Calculated properties

Compound; Space group; Theory; Lattice parameter along the a axis [Å]; b [Å]; c [Å]; ρ_calc [g/cm³]; avg. NN distance r_NN [Å]
TiPtNi2Si8; Cmmm, orthorhombic; GGA-PBEsol; 7.296; 12.83; 3.717; 5.583; 2.368